Simulation summary

Crystal & Space group & System & Functional & Result \\
\hline
Mo1 N2 Nb1 & No. 187 & In dopant on a Mo site, 1 in 9 & DFT (PBEsol) & substitutional energy 2.13 eV \\
TiSi2-type TiGe2 & - & (010) surface plane, 10.7 Å film & optB88-vdW & work function 4.76 eV \\
ordered Al1.5In4.5S7 & No. 6 & - & optB88-vdW & calculated bandgap 0.00 eV \\
tetragonal HfO2 & - & (100) surface plane, 7.1 Å film & DFT-LDA & IP 6.11 eV \\